Calculated properties

Tl3InAs2 (P-1) (no spin) was studied in r2SCAN+rVV10, where its formation energy per atom equals -0.10 eV per atom.
CsMnHO (Ima2) was studied in r2SCAN, where its formation energy per atom equals -1.07 eV per atom.
Within r2SCAN+U, MgFeF6 (I4/mmm) is found to have a formation energy per atom of -2.72 eV per atom.
Within PBE, NiRu3Os2Ir2 (Cmmm, #65) is found to have a net magnetization of 0.00 μB per atom.
Cu3Zn2Ga3S8 (P222, #16) was studied in r2SCAN, where its calculated VBM–CBM gap equals 1.16 eV.
Ta3CoTe (P4/nmm) was studied in r2SCAN+rVV10 (remark: the magnetic order is undecided), where its max. atomic moment equals 1.74 μ_B, its μ_0M equals 0.24 T, its absolute DOS spin polarization at E_F equals 9 % and its energy by which FM order is favored over the best competing order equals 2 meV per magnetic atom.
TlCdI2Cl (Cmcm, #63) (no spin) was studied in r2SCAN, where its crystal density equals 5.90 g/cm3 and its energy of cohesion equals 2.31 eV per atom.
AlGeTe (R-3m, #166) was studied in r2SCAN+rVV10, where its net magnetization equals 0.00 μB per atom.
Within r2SCAN, EuAuAl (Pnma) is found to have a shear modulus G of 27 GPa and an elastic modulus of 71 GPa.
Within DD-r2SCANH with spin-orbit coupling, K2Se3 (P21212) is found to have a calculated VBM–CBM gap of 2.44 eV.
When NaH4BO4 (P-1) is measured, the formation enthalpy is -378 kcal/mol (298 K). NaH4BO4 (P2, #3) was studied in r2SCAN+rVV10, where its formation energy per atom equals -1.61 eV per atom.
Within HSE06, tetragonal CsAuCl3 perovskite is found to have a calculated VBM–CBM gap of 0.99 eV.
Within PBE, KDyPt4 (F-43m, #216) is found to have a formation energy per atom of -0.65 eV per atom.
TiNi6Si (P4/mmm, #123) was studied in r2SCAN, where its formation energy per atom equals -0.45 eV per atom.
Within PBEsol+DMFT at 600 K, paramagnetic, ScCrO3 (R-3, #148) (double counting: following, kelvin: 600) is found to have a DMFT band gap in the paramagnetic phase of 3.0 eV, a maximum persistent local magnetic moment along one axis in the paramagnetic state (DMFT) of 2.9 μ_B and a largest instantaneous local magnetic moment along one axis from DMFT of 3.07 μ_B.
La3NiAs5 (P6_3/mcm, #193) was studied in r2SCAN, where its crystal density equals 6.86 g/cm3, its ΔE vs. competing phases equals 202 meV per atom, its energy of cohesion equals 4.54 eV per atom and its density of states at the Fermi energy equals 0.38 per eV per atom.
Within HSE06, Rb2TiN2 (Ibam, #72) is found to have a calculated VBM–CBM gap of 2.52 eV.
W2Ru4GaSb (P4/mmm, #123) was studied in r2SCAN, where its crystal density equals 13.41 g/cm3, its ΔE vs. competing phases equals 204 meV per atom, its energy of cohesion equals 5.79 eV per atom and its density of states at the Fermi energy equals 0.58 per eV per atom.
Sn3Ir2S3 (R-3, #148) was studied in HSE06, where its calculated min. direct gap equals 0.39 eV.
ZnNi3Mn5F18 (P321, #150) was studied in r2SCAN+U, where its max. atomic moment equals 4.26 μ_B, its μ_0M equals 0.68 T and its energy by which FM order is favored over the best competing order equals -29 meV per magnetic atom.
Within PBE, GdScSi2 (Pmn2_1, #31) is found to have a bulk modulus K of 91 GPa.
Within r2SCAN+rVV10, ScGeSi (Cmcm, #63) is found to have a net magnetization of 0.00 μB per atom.
Within r2SCAN, UNi2B2 (Pmma, #51) is found to have a formation energy per atom of -0.36 eV per atom.
Within r2SCAN+rVV10, CaPbFe2O6 (Fm-3m, #225) is found to have a net magnetization of 0.76 μB per atom.